{"compound": "CsAgCdTe₂", "space_group": "I-4m2", "system": "(100)-oriented surface, 9.1 Å thick layer", "method": "HSE06", "E_vac − E_CBM [eV]": 2.82}
{"compound": "Ga₂AlNP₂", "space_group": "I-4m2", "system": "(100)-oriented surface, 3.6 Å thick layer", "method": "r2SCAN+D3(BJ)", "E_vac − E_CBM [eV]": 3.88}
{"compound": "CdSbO2Cl", "space_group": "P21/m", "system": "(010) surface, 6.0 Å film", "method": "PBEsol", "E_vac − E_CBM [eV]": 3.29}
{"compound": "Sn₂S₃Te", "system": "two-dimensional crystal", "method": "LDA", "E_vac − E_CBM [eV]": 5.61}
{"compound": "In₂S (diindium sulfide)", "space_group": "P31m", "system": "(10-10)-oriented surface, 5.7 Å thick layer", "method": "PBEsol", "E_vac − E_CBM [eV]": 3.74}
{"compound": "BaV₂F₁₂", "space_group": "P1", "system": "two-dimensional crystal, 2-layer-thick film", "method": "rVV10", "E_vac − E_CBM [eV]": 7.07}
{"compound": "Tl₆SePo₂", "space_group": "C2/m", "system": "(001)-oriented surface, 8.2 Å thick layer", "method": "HSE12s", "remark": "doubtful: this k-mesh is coarse for a metal", "E_vac − E_CBM [eV]": 4.05}
{"compound": "MgZn₂O₃", "space_group": "P-3m1", "system": "(11-20)-oriented surface, 6.0 Å thick layer", "method": "r2SCAN+D3(BJ)", "E_vac − E_CBM [eV]": 3.94}